compound; symmetry; case; theory; remark; result
rhombohedral YC3O6H3; R3m; -; WC; -; "calculated largest energy gap near the Fermi level 4.041 eV; calculated ε(lowest unoccupied) − ε(highest occupied) 4.041 eV"
monoclinic MoMgF5; C2/c; neutral vacant F site (site 1 of 3), supercell of 28 atoms; DFT (PBEsol); "not the ground state; doubtful: the cell isn't fully relaxed"; "total spin moment m_s of the cell 7 Bohr magnetons; maximum atom-resolved spin moment 1.831 Bohr magnetons"